[HSE06] AgAlO2 (No. 194), biaxially strained by +2.4% in the (11-20) plane, cell otherwise fixed: calculated minimum direct energy gap = 3.679 eV, optical transition energy (median) = 6.598 eV, energy difference ΔE with respect to the unstrained lattice = 16.63 meV per atom, half-trace of the in-plane stress tensor (compression negative) = 9.828 GPa